First-principles data

Compound	Case	Functional	Mean distance to the nearest neighbour [Å]	Height between the outermost atoms [Å]	Distance from a replaced site to the nearest atom of the rest of the film [Å]
ScGe	(001)-oriented slab, about 10 Å thick, with yttrium in place of the outermost scandium	DFT-PBEsol	2.698	8.037	2.795